[HSE06 on r²SCAN geometries] InGaZnO4 (R3m) with V on 11.1% of the Ga sites (1.4×10²¹ cm⁻³), crystal with Ga and Zn in separate layers, periodic array of neutral dopants, at the undoped r2SCAN lattice, site symmetry m, no spin-orbit coupling (remark: not checked against measurements; another form is close in energy, and other methods may prefer it): mean energy of the majority-spin V d level in the conduction band relative to the VBM = 5.18 eV, bottom of the majority-spin V d level in the conduction band, above the valence band edge = 4.93 eV, E_top − E_VBM of the majority-spin V d resonance in the conduction band = 5.45 eV, electron filling of the spin-majority V d-derived level in the conduction band = 0.0 %, PDOS weight on V of the majority-spin V-d conduction-band level = 69 %